Fe<sub>2</sub>HfSi<sub>2</sub> (Pbcm) by GGA-PBE => calculated band gap 0.00 eV
HfN<sub>2</sub>W (P-6m2) by DFT-LDA => calculated band gap 0.00 eV